Calculated properties

At the transition-state theory on rev-vdW-DF2//r2SCAN+rVV10 level, the reaction O-H* + MoO2Cl2 → O-MoO2Cl* + HCl at a full inhibitor layer of benzotriazole (bound by benzotriazole + OH* → C6H4N3* + H2O; 2.1 per nm²), less one molecule per cell, on a-SiO$_2$ with an OH site density of 4.1 sites/nm² (1.45 nm² periodic slab, gas held at 10 Pa) (remark: not checked against measurements; one patch of a glass that a learned potential made; the reference layer relaxed to a lower form; the slab has a lower form; with estimated vibrations) shows an Arrhenius activation energy E$_a$ with the adsorbed state as initial state, T = 400 °C of 0.93 eV, a decadic logarithm of the rate coefficient in s⁻¹ for reaction out of the adsorbed state at 400 °C of 6.3, a log10(k_−1/s⁻¹) for the reverse step at 400 °C of 10.5, an Arrhenius activation energy for desorption of the gaseous product at 400 °C of 0.30 eV, a log10 of the desorption rate constant of the gaseous product in s⁻¹ at 400 °C of 13.0 and a log10 of the reaction probability at 400 °C of -6.7.

At the transition-state theory on r2SCAN+rVV10 level, the reaction HfCp(NMe2)3 → C11H22HfN3* + H* (by C-H scission; HfCp(NMe2)3 = (cyclopentadienyl)tris(dimethylamido)hafnium) at a full inhibitor layer of CF3COOH (bound by CF3COOH → C2O2F3* + ½ H2; 6.3 per nm²), less one molecule per cell, on pristine Ru(0001) (1.57 nm² periodic slab, gas held at 10 Pa) (remark: not checked against measurements; the adsorbed precursor is ionized, so this holds only at about one per cell; with estimated vibrations) shows an Arrhenius activation energy E$_a$ with the adsorbed state as initial state, T = 250 °C of 1.17 eV, a base-10 logarithm of the Arrhenius A factor for reaction from the adsorbed precursor state in s⁻¹ at 250 °C of 8.4 and a decadic logarithm of the rate coefficient in s⁻¹ for reaction out of the adsorbed state at 250 °C of -2.9.

According to transition-state theory on ωB97M-V//r2SCAN+rVV10, the reaction N-H* + Ru(EtCp)2 → N-Ru(EtCp)* + EtCpH (Ru(EtCp)2 = bis(ethylcyclopentadienyl)ruthenium) at a full inhibitor layer of acetylacetone (enol) (bound by Hacac + NH2* → C5H7O2* + NH3; 3.4 per nm²), less one molecule per cell, on a-Si$_3$N$_4$ surface bearing 4.3 NH$_2$ groups and 4.3 NH groups per nm² (1.16 nm² periodic slab, gas held at 10 Pa) (remark: not checked against measurements; its edge-sharing tetrahedra may be unusually reactive; one patch of a glass that a learned potential made; the slab has a lower form; with estimated vibrations) has an Arrhenius activation energy E$_a$ with the adsorbed state as initial state, T = 250 °C of 3.54 eV, a decadic logarithm of the rate coefficient in s⁻¹ for reaction out of the adsorbed state at 250 °C of -21.2, a log10(k_−1/s⁻¹) for the reverse step at 250 °C of 6.2 and a log10 of the reaction probability at 250 °C of -31.5.

At the transition-state theory on optB88-vdW//r2SCAN+rVV10 level, the reaction [C2H5S2]* + MoO2Cl2 → Cl* + [C2H5S2]MoO2Cl at a full inhibitor layer of 1,2-ethanedithiol (bound by ethanedithiol + OH* → C2H5S2* + H2O; 2.7 per nm²), less one molecule per cell, on amorphous Al2O3 with 7.2 OH per nm² (1.11 nm² cell, gas at 10 Pa) (remark: not checked against measurements; one patch of a glass that a learned potential made; the slab has a lower form; with estimated vibrations) shows an Arrhenius activation energy E$_a$ with the adsorbed state as initial state, T = 400 °C of 0.86 eV, a decadic logarithm of the rate coefficient in s⁻¹ for reaction out of the adsorbed state at 400 °C of 6.9, a log10(k_−1/s⁻¹) for the reverse step at 400 °C of 8.3, an Arrhenius activation energy for desorption of the gaseous product at 400 °C of 1.15 eV, a log10 of the desorption rate constant of the gaseous product in s⁻¹ at 400 °C of 11.5 and a log10 of the reaction probability at 400 °C of -0.6.

At the transition-state theory on r2SCAN+rVV10 level, the reaction Ru(dmbd)(CO)3 → Ru(dmbd)(CO)2* + CO* (Ru(dmbd)(CO)3 = tricarbonyl(2,3-dimethylbutadiene)ruthenium) at a full inhibitor layer of 3-hexyne (bound by hexyne → C6H9* + ½ H2; 2.7 per nm²), less one molecule per cell, on bare Cu(111) (1.48 nm² cell, gas at 10 Pa) (remark: not checked against measurements; from a constrained structure, not a true saddle; the inhibitors move aside, over an unknown barrier; the top may be a constrained point on the way into the layer; with estimated vibrations) shows an Arrhenius activation energy E$_a$ with the adsorbed state as initial state, T = 250 °C of 1.00 eV, a base-10 logarithm of the Arrhenius A factor for reaction from the adsorbed precursor state in s⁻¹ at 250 °C of 12.1, a decadic logarithm of the rate coefficient in s⁻¹ for reaction out of the adsorbed state at 250 °C of 2.5, a log10(k_−1/s⁻¹) for the reverse step at 250 °C of 4.3 and a log10 of the forward turnover frequency in s⁻¹ at 250 °C, neglecting the reverse reaction of -4.4.

At the transition-state theory on ωB97M-V//r2SCAN+rVV10 level, the reaction O-[C3H9Si]* + HfCl4 → O-HfCl3* + [C3H9Si]Cl at a full inhibitor layer of (dimethylamino)trimethylsilane (bound by SiMe3(NMe2) + H* → SiC3H9* + C2H7N; 3.4 per nm²) on a-TiO$_2$ with an OH site density of 4.1 sites/nm² (1.46 nm² periodic slab, gas held at 10 Pa) (remark: not checked against measurements; from a constrained structure, not a true saddle; one patch of a glass that a learned potential made; the top may be a constrained point on the way into the layer; with estimated vibrations) shows an Arrhenius activation energy E$_a$ with the adsorbed state as initial state, T = 250 °C of 0.38 eV, a decadic logarithm of the rate coefficient in s⁻¹ for reaction out of the adsorbed state at 250 °C of 8.4 and a log10 of the reaction probability at 250 °C of -4.4.

According to transition-state theory on optB88-vdW//r2SCAN+rVV10, the reaction O-H* + Hf(NMe2)4 → O-Hf(NMe2)3* + HNMe2 (Hf(NMe2)4 = tetrakis(dimethylamido)hafnium) at a full inhibitor layer of acetylacetone (enol) (bound by Hacac + OH* → C5H7O2* + H2O; 2.8 per nm²) on Cu2O(100) with 5.6 bridging OH per nm² (a model of copper's native oxide) (1.43 nm² cell, gas at 10 Pa) (remark: not checked against measurements; with estimated vibrations) has an Arrhenius activation energy E$_a$ with the adsorbed state as initial state, T = 250 °C of 2.42 eV, a decadic logarithm of the rate coefficient in s⁻¹ for reaction out of the adsorbed state at 250 °C of -13.4, a log10(k_−1/s⁻¹) for the reverse step at 250 °C of 5.5 and a log10 of the reaction probability at 250 °C of -25.9.

At the transition-state theory on rev-vdW-DF2//r2SCAN+rVV10 level, the reaction Mo(MeCp)(CO)2(NO) → O* + C8H7MoNO2* (Mo(MeCp)(CO)2(NO) = dicarbonyl(methylcyclopentadienyl)(nitrosyl)molybdenum) at a full inhibitor layer of bis(dimethylamino)dimethylsilane (bound by SiMe2(NMe2)2 → SiC4H12N* + C2H6N*; 1.1 per nm²), less one molecule per cell, on bare TiN(100) (1.78 nm² cell, gas at 10 Pa) (remark: not checked against measurements; an unconfirmed saddle; its electronic state is in doubt; with estimated vibrations) shows an Arrhenius activation energy E$_a$ with the adsorbed state as initial state, T = 250 °C of 0.64 eV, a decadic logarithm of the rate coefficient in s⁻¹ for reaction out of the adsorbed state at 250 °C of 7.0, a log10(k_−1/s⁻¹) for the reverse step at 250 °C of 3.6 and a log10 of the reaction probability at 250 °C of 0.0.

According to transition-state theory on rev-vdW-DF2//r2SCAN+rVV10, the reaction [C6H5S]* + HfCl4 → Cl* + [C6H5S]HfCl3 at a full inhibitor layer of benzenethiol (bound by PhSH + OH* → C6H5S* + H2O; 4.2 per nm²), less one molecule per cell, on amorphous HfO2 with 6.7 OH per nm² (1.19 nm² cell, gas at 10 Pa) (remark: not checked against measurements; from a constrained structure, not a true saddle; one patch of a glass that a learned potential made; the products lie above the transition state; with estimated vibrations) has an Arrhenius activation energy E$_a$ with the adsorbed state as initial state, T = 250 °C of 0.44 eV, a decadic logarithm of the rate coefficient in s⁻¹ for reaction out of the adsorbed state at 250 °C of 8.9 and a log10 of the reaction probability at 250 °C of -1.3.

At the transition-state theory on r2SCAN+rVV10 level, the reaction O-H* + HfI4 → O-HfI3* + HI on m-ZrO$_2$(-111) hydroxylated with 4.5 bridging OH nm⁻² (1.33 nm² periodic slab, gas held at 10 Pa) (remark: this method missed its lab check on sticking probabilities; a lower path may exist; includes a rearrangement of the surface; other bonds change too) shows an Arrhenius activation energy E$_a$ with the adsorbed state as initial state, T = 250 °C of 1.12 eV, a base-10 logarithm of the Arrhenius A factor for reaction from the adsorbed precursor state in s⁻¹ at 250 °C of 13.2 and a decadic logarithm of the rate coefficient in s⁻¹ for reaction out of the adsorbed state at 250 °C of 2.4.

According to transition-state theory on optB88-vdW//r2SCAN+rVV10, the reaction AlMe2(OiPr) → AlMe(OiPr)* + Me* (AlMe2(OiPr) = isopropoxodimethylaluminium) at a full inhibitor layer of (dimethylamino)trimethylsilane (bound by SiMe3(NMe2) → SiC5H14N* + ½ H2; 2.0 per nm²) on pristine W(110) (1.48 nm² periodic slab, gas held at 10 Pa) (remark: not checked against measurements; from a constrained structure, not a true saddle; the top may be a constrained point on the way into the layer; with estimated vibrations) has an Arrhenius activation energy E$_a$ with the adsorbed state as initial state, T = 250 °C of 0.72 eV, a decadic logarithm of the rate coefficient in s⁻¹ for reaction out of the adsorbed state at 250 °C of 5.2, a log10(k_−1/s⁻¹) for the reverse step at 250 °C of 1.5 and a log10 of the forward turnover frequency in s⁻¹ at 250 °C, neglecting the reverse reaction of -2.6.

At the transition-state theory on r2SCAN+rVV10 level, the reaction Ru(tmm)(CO)3 → Ru(CO)3* + tmm* (Ru(tmm)(CO)3 = tricarbonyl(trimethylenemethane)ruthenium) at a full inhibitor layer of pyridine (bound by pyridine → C5H4N* + H*; 3.8 per nm²), less one molecule per cell, on bare C54-TiSi2(001) (1.57 nm² cell, gas at 10 Pa) (remark: not checked against measurements; an upper limit; from a constrained structure, not a true saddle; the inhibitors move aside, over an unknown barrier; the slab has a lower form; the true top may be higher; with estimated vibrations) shows an Arrhenius activation energy E$_a$ with the adsorbed state as initial state, T = 250 °C of 1.95 eV, a base-10 logarithm of the Arrhenius A factor for reaction from the adsorbed precursor state in s⁻¹ at 250 °C of 11.4, a decadic logarithm of the rate coefficient in s⁻¹ for reaction out of the adsorbed state at 250 °C of -7.3 and a log10 of the reaction probability at 250 °C of -19.7.